Calculated properties

[DFT (r2SCAN)] AlB2-type ZrB2 [P6/mmm], +1% biaxial strain in the (10-10) plane, other dimensions held: density of states within about 0.2 eV of the Fermi level = 0.099 states/eV per atom, energy relative to the unstrained cell = 3.955 meV/atom, mean in-plane stress, positive in tension = 6.023 GPa
[DFT (PBEsol)] Ta2Sn [P63/mmc], on the lattice of Ta2Al: density of states within about 0.2 eV of the Fermi level = 0.738 states/eV per atom